Simulation summary

| Formula | Method | Remark | Result |
|---|---|---|---|
| non-crystalline Ge0.35Te0.65 | r2SCAN+rVV10 | a learned potential made the glass | density 5.44 g/cm³ |
| non-crystalline Si-H-N (19 at.% H and 18 at.% N, balance Si, density 2.310 g/cm³) | r2SCAN+rVV10 | a learned potential made the glass | harmonic heat capacity (500 K) 0.975 J/(g K); harmonic heat capacity (600 K) 1.03 J/(g K) |